Simulation summary

## Cs₂TiI₃Cl₃ [Fmm2]
GW (G0W0@HSE06) results
theoretical smallest direct gap: 3.290 eV

## corundum-type Mg<sub>4</sub>Ta<sub>2</sub>O<sub>9</sub>, +3% biaxial strain in the (11-20) plane, other dimensions held
r²SCAN0 results
theoretical smallest direct gap: 6.983 eV

## Sr<sub>3</sub>PbH<sub>2</sub> [Cmcm], on the lattice of Ca3PbH2
HISS results
theoretical smallest direct gap: 0.743 eV
shear modulus (Hill average): 26.88 GPa
Young's modulus (Hill average): 70.04 GPa
Poisson's ratio (Hill average): 0.303
longitudinal speed of sound in a polycrystal: 4.040 km/s
transverse speed of sound in a polycrystal: 2.148 km/s

## Al<sub>7</sub>P<sub>2</sub>BiSb<sub>4</sub> [R3m]
HLE17 results
theoretical smallest direct gap: 0.284 eV

## Mg<sub>2</sub>AgAuS<sub>4</sub> [Cmmm]
HSE06 results
theoretical smallest direct gap: 1.194 eV

## Na<sub>2</sub>SiSe<sub>3</sub> [Cmc2<sub>1</sub>], +1% biaxial strain in the (001) plane
LDA results
theoretical smallest direct gap: 2.299 eV

## GeSi<sub>7</sub> [Cm]
GW (G0W0@PBEsol) results
theoretical smallest direct gap: 1.317 eV

## CuBiS2 [I-42d], on the lattice of CuInS2
r2SCAN results
remark: doubtful: the gap is so narrow that the bands may be crossed or inverted
theoretical smallest direct gap: 0.401 eV
lab value: unstrained CuBiS2 (Pnma): band gap = 1.65 eV